Simulation summary

compound, space group, system, functional, remark, result
bare (0001) face of ruthenium, -, "reaction [C4H9S]* + CoCp(CO)2 → [C4H9S]Co(C5H5)(CO)* + CO (CoCp(CO)2 = dicarbonyl(cyclopentadienyl)cobalt) at a full inhibitor layer of butanethiol (bound by BuSH → C4H9S* + ½ H2; 5.7 per nm²), less one molecule per cell,, in-plane cell area 1.57 nm²", optB88-vdW//r2SCAN+rVV10, "not checked against measurements; from a constrained structure, not a true saddle; the top may be a constrained point on the way into the layer", transition-state energy (relative to the separated reactants) 0.61 eV
amorphous HfO2 slab with an areal density of 6.7 OH per nm², -, 1.20 nm² slab cell, HSE06//r2SCAN+rVV10, one patch of a glass that a learned potential made, highest occupied level of the slab's upper half (relative to vacuum) -6.37 eV; lowest unoccupied level of the slab's upper half (relative to vacuum) -1.06 eV
Σ17 (410)/[001] symmetric tilt GB in B1-TaC, -, -, RPBE, not checked against measurements, work of separation 1.57 J/m²
rutile TiO2 with 2 Y for Ti and 1 O vacancy in 8 formula units, -, "lowest arrangement found, (101) film clamped to the lattice of SnO2, space group P1, the ideal rutile cell's axes, single domain at 0 K and fixed strain", DFT (LDA), the same calculation in r2SCAN+rVV10 missed its lab check; r2SCAN+rVV10 missed a lab check of how strain shifts anatase's soft mode; undoped rutile TiO2 comes out much too soft, "polarization induced by 1 MV/cm (normal to the film, in the softer sense) 3.05 μC/cm²; energy density stored at 1 MV/cm (normal to the film, in the softer sense) 1.52 J/cm³"
4H-SiC, P63mc, "F on C's site next to P on Si's site, in its lowest form at each charge", hybrid DFT (HSE06), not checked against measurements, "relaxation volume (charge +1, Fermi level at the valence band top) 5.6 Å³; relaxation volume (charge +1, Fermi level at the conduction band bottom) 5.9 Å³; slope of the formation energy with tensile biaxial strain in the (001) plane (charge +1, Fermi level at the valence band top) -212 meV/%; slope of the formation energy with tensile strain under uniaxial stress along [100] (charge +1, Fermi level at the valence band top, minimum over orientations) -113 meV/%; slope of the formation energy with tensile strain under uniaxial stress along [100] (charge +1, Fermi level at the valence band top, maximum over orientations) -62 meV/%"
bixbyite In2O3, Ia-3, "interstitial B, charge +3, no free-carrier scattering, 1e20 defects/cm³, 300 K, relaxation-time approximation", HSE06 (partly with r2SCAN force constants) + T-matrix and Boltzmann transport, the same calculation in r2SCAN missed its lab check on dopants that give free carriers; the defect's scattering is probably a little low, phonon frequency (below which 50% of the heat is carried) 1.2 THz; phonon mean free path (below which 50% of the heat is carried) 170 nm
the reaction SiI2CH3* → CH3* + SiI2* on Si-terminated C54-TiSi2(111), -, -, r2SCAN+rVV10//rev-vdW-DF2, the same calculation in rev-vdW-DF2 missed its lab check, activation barrier from the adsorbed reactant 1.01 eV
amorphous TiO2 with 4.1 OH per 100 Å² of surface, -, "TiCl4 adsorbed, 1.46 nm² periodic slab, gas held at 10 Pa", transition-state theory on HSE06-D3(BJ)//r2SCAN+rVV10, not checked against measurements; one patch of a glass that a learned potential made; the adsorbed molecule has a nearly broken bond, "log10 of the equilibrium fractional coverage by the intact molecule, ignoring reactions (250 °C) 0.0"
Ir, Fm-3m, "free-standing 0.89 nm thick (111) film, 4 atomic layers, 300 K, current along [1-21]", PBEsol + non-self-consistent spin-orbit coupling on rescaled r2SCAN geometries, not checked against measurements, ballistic conductance per width 17.1 G₀/nm; ballistic conductance per cross-sectional area 1.49 ×10¹⁵ S/m²; ratio to the bulk's ballistic conductance per area 0.778; ratio to the bulk's conductivity (at the same constant relaxation time) 0.602
the aqueous equilibrium [SnF(H2O)5]³⁺ + F⁻ ⇌ [SnF2(H2O)4]²⁺ + H2O, -, -, ωB97M-V/SMD//B3LYP-D4 with 12 explicit outer waters plus a DLPNO-CCSD(T) correction found without them, the same calculation in ωB97M-V/SMD missed its lab check; the method's mean absolute error on like measurements is 2.3 log units, log10 of the binding constant at 25 °C 10.5
titanium trialuminide, I4/mmm, "vacancy-mediated migration of zinc, on the Al sublattice, in a pair with one Al vacancy", optB86b-vdW on r2SCAN geometries, the same calculation in r2SCAN missed its lab check; an upper bound, activation energy of diffusion at a fixed vacancy concentration 0.75 eV
the intermediate in the aqueous cleavage of the Ge-N bond of Ge(OH)3-NHGe(OH)3 (a cluster model of the oxidised surface of a nitride of Ge) by HF with H3O⁺, -, "3 further explicit waters, etchant at 1 mol/L, its parts already together, associative path; at this point: adduct", ωB97M-V/SMD//B3LYP-D4, -, Ge-N Wiberg bond order (bond to the leaving group) 0.46; intrinsic atomic orbital charge on the central Ge 1.76 e; intrinsic atomic orbital charge on the leaving N -0.88 e; Ge-F Wiberg bond order (new bond) 0.52
amorphous Si3N4 with surface densities of 4.3 NH2 and 4.3 NH per nm², -, "reaction [C4H10O3Si]H* + HfCl4 → [C4H10O3Si]HfCl3* + HCl at a full inhibitor layer of butyltrihydroxysilane (bound by Si(nBu)(OH)3 + NH2* → SiC4H11O3* + NH3; 3.4 per nm²), 1.16 nm² periodic slab, gas held at 10 Pa", transition-state theory on ωB97M-V//r2SCAN+rVV10, "not checked against measurements; from a constrained structure, not a true saddle; its edge-sharing tetrahedra may be unusually reactive; one patch of a glass that a learned potential made; the slab has a lower form; the top may be a constrained point on the way into the layer; with estimated vibrations", "log10 of the net rate per site in s⁻¹, ignoring competing reactions (150 °C) 3.2; log10 of the net rate per site in s⁻¹, ignoring competing reactions (250 °C) 3.7; log10 of the net rate per site in s⁻¹, ignoring competing reactions (350 °C) 3.2"
"initially bare amorphous InGaZnO4, after adsorbing 7.7 HBr per nm²", -, "removal of one surface atom as ZnBr2(g), 1.16 nm² cell", HSE06//r2SCAN+rVV10, "not checked against measurements; a rebuilt layer, which a real surface needn't reach; an upper bound; one patch of a glass that a learned potential made", "removal energy (at the easiest site found, with any ligands taken from the surface) 1.20 eV"
Al(N(CH3)2)(CH3) adsorbed on Mo(111), -, -, rev-vdW-DF2, -, shortest bond from adsorbate Al to surface Mo 2.67 Å; shortest bond from adsorbate C to surface Mo 2.28 Å; shortest bond from adsorbate N to surface Mo 2.25 Å; Al-C bond length within the adsorbate 2.21 Å; Al-N bond length within the adsorbate 1.95 Å; C-N bond length within the adsorbate 1.48 Å
Si, Fd-3m, "cleavage through a sheet of Sb on Si sites in the (111) plane, 1.95 Sb per nm² or 1 per 4 primitive cells of the plane, neutral cell, cut between atomic planes 2.36 Å apart", DFT (r2SCAN), on a k-mesh that may miss the band edges, theoretical band gap (at a rigid opening of 2.2 Å) 0.28 eV